Simulation summary

Crystal; Case; Functional; Remark; Calculated VBM–CBM gap [eV]
perovskite CaTiO3 with 1 Mg_Ti and 1 W_Ti substitutions in 8 formula units; lowest arrangement found, stress-free, space group P1; HSE06 on r2SCAN+rVV10 geometries; not checked against measurements; 3.35
WS2 6-layer with stacking sequence AbA/BcB/AbA/CaC/BcB/CaC; sites lettered from the bottom, anions in capitals; optB86b-vdW; not checked against measurements; 1.04